Computed values

We ran GFN1-xTB (tight binding) on tetragonal Ge2Si [I4/mmm] (remark: doubtful: it relaxed to a cell whose proportions differ from the given one's by over 8%) and found that its electronic density of states near the Fermi level (within about 0.2 eV) is 0.439 states/eV per atom, its average band velocity magnitude at EF is 9.155 10⁵ m/s and its ΔE relative to Pmn21 is 503.8 meV/atom.